Simulation summary

Calculations on Vac_Zn[0] (site 2 of 3) in Sr2Zn4Ga3Ge in #21 (periodic cell with 30 atoms) with r2SCAN+SOC yield an average DOS within approximately ±0.4 eV of the Fermi level of 0.372 states/eV per atom.
Calculations on a sheet of ordered PdTeSe0.5S0.5 in #156 (layer count 1) with LDA (remark: doubtful) yield a workfunction of 5.9 eV.